First-principles data

compound	space group	theory	minimum pair distance r_min around Cu sites [angstrom]
CuCr2S4	#10	GGA-PBEsol	2.379